rhombohedral Ir5 Sr2 Zn12 (space group R-3m) by r2SCAN meta-GGA -> shortest Ir–Ir bond length 2.51 Å, shortest Ir–Zn distance 2.57 Å, shortest Sr–Ir distance 3.17 Å
Tl2CeO2F2 (space group I4/mmm) by r2SCAN meta-GGA -> shortest Ce–O distance 2.20 Å, shortest Ce–F distance 2.29 Å, shortest Tl–F distance 2.79 Å
tetragonal perovskite calcium manganite by r2SCAN+U -> shortest Mn–O distance 1.89 Å, shortest Ca–O distance 2.38 Å
K4YNp3O12 (space group Im-3m) by r2SCAN meta-GGA -> shortest Np–O distance 2.00 Å, shortest Y–O distance 2.26 Å, shortest K–O distance 3.01 Å